Computed values

At the r2SCAN+rVV10 level, the band of the bend of OH bonded to two Al (the 2nd highest in wavenumber of 3 such; one mode per cell) at the reacting site after the step O-H* + SiPh(OMe)3 → O-SiPh(OMe)2* + MeOH on hydroxylated α-Al2O3(0001) surface with 15.3 bridging OH groups per nm² (in-plane cell area of 1.4 nm²) (remark: the product may have lower forms) shows a participation of the named motion in the band of 79 %.